Computed values

At the DFT-r2SCAN level, orthorhombic Ta6W5Co [Immm] shows a bulk modulus of 252 GPa.
At the PET-MAD-S 1.6 (machine-learned potential) level, monoclinic Rb4In4PoTe3 [Cm] shows a bulk modulus of 21 GPa.
According to PET-OMat-S (machine-learned potential), orthorhombic HfZrNi2Au [Cmmm] has a bulk modulus of 156 GPa.
According to PET-OMat-S (machine-learned potential), tetragonal Nb4GaSb2 [I4/mcm] has a bulk modulus of 121 GPa.
According to PET-MAD-S 1.6 (machine-learned potential), monoclinic AgSi2As3 [Cc] has a bulk modulus of 67 GPa.
At the rigid-ion Morse (force field) level, trigonal Li2SrO2 [P-3m1] shows a bulk modulus of 87 GPa.
According to DFT-HSE06, NiInSn [F-43m] (remark: doubtful: the k-mesh, or the interpolation on it, may be too coarse) has a bulk modulus of 96 GPa.
At the PET-OMat-S (machine-learned potential) level, monoclinic Sn6Si5C [Cm] shows a bulk modulus of 59 GPa.
According to MACE-MPA-0 (machine-learned potential), rhombohedral AgCrTe2 [R-3m] has a bulk modulus of 42 GPa.
At the DFT-PBEsol level, orthorhombic MoW3Ru10Cu2 [Imm2] shows a bulk modulus of 317 GPa.
At the DFT-PBEsol level, Ba3SrSeTe3 [Amm2] shows a bulk modulus of 35 GPa.
According to PET-MAD-S 1.6 (machine-learned potential), TiNb2Ge2 [P4/mbm] has a bulk modulus of 146 GPa.
At the DFT-r2SCAN level, monoclinic Lu2Ge2O7 [C2/m] shows a bulk modulus of 138 GPa.
According to PET-OMat-S (machine-learned potential), orthorhombic Nb2TiVO8 [Imm2] has a bulk modulus of 169 GPa.
According to MACE-MPA-0 (machine-learned potential), monoclinic BaSrPd2Te2 [Pc] has a bulk modulus of 47 GPa.
According to HSEsol, tetragonal Y2Sc4InGaC2 [I4/mmm] (remark: doubtful: differences from other cells or methods may come from unequal k-meshes, smearings or other settings) has a bulk modulus of 103 GPa.